Computed values

compound	symmetry	method	result
UNi<sub>2</sub>Ge<sub>2</sub>	I4/mmm	r²SCAN	average DOS within approximately ±0.4 eV of the Fermi level 0.922 states/eV per atom; electron spin polarization in an energy window around E<sub>F</sub> 12.36 %; largest local spin magnetic moment μ<sub>spin</sub> 2.487 μ_B
Fe<sub>3</sub>Ga<sub>2</sub>Si<sub>4</sub>	Cmcm	GGA-PBEsol	ΔE<sub>f</sub> -0.4 eV/atom